First-principles data

Formula, Symmetry, Theory, Maximum phonon energy [meV]
MgPd5P, "P4/mmm, tetragonal", DFT (r2SCAN), 42